Computed values

With rev-vdW-DF2, we obtain for the reaction MoO2Cl2* → MoO2Cl* + Cl* on Si-terminated Mo3Si(110) precovered with 7.4 Cl per nm² (in-plane cell area 1.35 nm²) (remark: the barrier may be too high, as the path starts above the reactants' lowest state; the layer rearranges into a higher form than its reference, and a lower one may exist; the saddle is mainly another motion than the bond's breaking) a d_TS(Mo-Cl), breaking bond of 2.38 Å, a modulus of the imaginary harmonic frequency of the transition structure on a rigid slab of 50 cm^-1, a net Bader charge of the adsorbate at the transition state of -2.38 e and a zero-point energy correction to the forward activation energy of -0.02 eV.